First-principles data

| Crystal | Symmetry | System | Functional | Energy to create one oxygen vacancy on a crystal facet [eV] |
|---|---|---|---|---|
| NiUO4 | Imma | element: O, face: (1 0 0) | r2SCAN+U | 1.43 |